| formula | symmetry | case | functional | remark | result | observed |
|---|---|---|---|---|---|---|
| B2C6Rb | Amm2 | - | GGA-PBE | - | formation energy -0.08 eV/atom | - |
| sodium chromite (NaCrO2) | C2/m | - | mBJ | - | hole mass (harmonic mean over directions) 2.916 m_e; largest spin moment on one atom 2.721 μB | - |
| Ba3O9SrTa2 | P63/mmc | (10-10) biaxial strain, ε = -1.6% | GGA-PBEsol | - | electron effective mass 1.17 m_e | - |
| ordered BeHg1.5Zn1.5S4 | P3m1 | - | PET-OMAD-S (machine-learned potential) | without LO-TO splitting | highest zone-center phonon 613 cm-1 | - |
| LiInBr4 | Cmmm | - | LDA | - | hole mass (harmonic mean over directions) 1.039 m_e | - |
| SnCP2H5I3 | Amm2 | - | PBE+D3(BJ) | - | hole mass (harmonic mean over directions) 0.796 m_e | - |
| Ge3NbSe8 | Pm-3m | at a pressure of 4.5 GPa | GGA-PBEsol | - | density of states within about 0.4 eV of the Fermi level 0.622 states/eV per atom | - |
| BiSbSe3 | C2 | - | GGA-PBEsol | - | volume 27.0 Å³/atom | - |
| Ge2N4Si | I-42d | (100) biaxial strain, ε = -0.75% | GGA-PBEsol | - | energy relative to the unstrained cell 1.075 meV/atom; mean in-plane stress, positive in tension -2.097 GPa | - |
| CNTa2 | P3m1 | - | r²SCAN | - | lattice constant a 3.251 Å; lattice constant c 5.886 Å; density 11.95 g/cm³; mean distance to the nearest neighbour 2.036 Å; shortest distance from C to its first shell of neighbours 2.039 Å; longest distance from C to its first shell of neighbours 2.074 Å | - |
| Sn3Sr | Pm-3m | - | PBE+D3(BJ) | - | formation energy -0.44 eV/atom | - |
| ReSSe | P3m1 | - | PBE+D3(BJ) | - | elastic constant C33 70.16 GPa; elastic constant C44 22.15 GPa | - |
| Ti3Hf2C2N3 | Cm | -3% biaxial strain in the (010) plane | GGA-PBEsol | - | longest distance from N to its first shell of neighbours 2.218 Å; strain normal to the (010) plane 1.775 % | - |
| SrCaHfZrO6 | F-43m | - | GGA-PBE | - | calculated band gap 3.55 eV | - |
| CsCl-type RuSi | Pm-3m | - | GGA-PBE | - | density of states within about 0.2 eV of the Fermi level 0.127 states/eV per atom; energy relative to the P213 structure 2.97 meV/atom | - |
| ordered Sc0.5Al0.5N | R-3m | - | r²SCAN | - | volume 9.8 Å³/atom | - |
| GaIn2N4Y | Pm | -2% [001] uniaxial strain | r²SCAN | - | hole mass (harmonic mean over directions) 2.107 m_e; energy relative to the unstrained cell 2.841 meV/atom; uniaxial stress, positive in tension -2.917 GPa | - |
| CdS5SeZn5 | P3m1 | - | Stillinger-Weber (force field) | - | shear modulus (Hill average) 31.74 GPa; Young's modulus (Hill average) 84.22 GPa; elastic constant C11 124.7 GPa; elastic constant C12 57.74 GPa; elastic constant C13 57.60 GPa; elastic constant C33 134.6 GPa | - |
| HfO5W | Pmn21 | - | GGA-PBE | - | electron effective mass 0.76 m_e | - |
| HfWTi2O8 | Pmm2 | -1.5% biaxial strain in the (001) plane | PET-MAD-S 1.6 (machine-learned potential) | - | energy relative to the unstrained cell 2.027 meV/atom; mean in-plane stress, positive in tension -1.445 GPa | - |
| NiPdGeSi | Pm | - | GGA-PBEsol | - | volume 13.9 Å³/atom | - |
| SSb2Te2 | R3m | - | MACE-MPA-0+D3(BJ) (machine-learned potential) | - | shear modulus (Hill average) 19.17 GPa; Young's modulus (Hill average) 50.64 GPa; elastic constant C11 75.59 GPa; elastic constant C12 32.18 GPa; elastic constant C13 37.23 GPa; elastic constant C33 61.33 GPa | - |
| C2PbSi | P63mc | - | GGA-PBEsol | - | volume 14.0 Å³/atom | - |
| t-hafnium oxide | - | - | LDA | without LO-TO splitting | highest zone-center phonon 678 cm-1 | HfO2 (monoclinic, P21/c): highest zone-centre phonon = 774 cm⁻¹ (highest Raman-active mode, Raman spectroscopy) |